First-principles data

Within mBEEF, CsRbCd₂OSe₂ in #2 (remark: doubtful: it includes the strain energy of another functional's geometry) is found to have an enthalpy of mixing ΔH_mix from the C2/m end members Cs₂Cd₂OSe₂ and Rb₂Cd₂OSe₂ of 3.063 meV per atom.